First-principles data

2×1-reconstructed Ge(100) with both atoms of each dimer terminated by one H apiece, RuO4 adsorbed, supercell area of 1.28 nm² / r²SCAN+rVV10 (remark: an electron probably moves on adsorption) / shortest O–Ge distance between the molecule and the surface (O in the molecule, Ge in the surface): 3.01 Å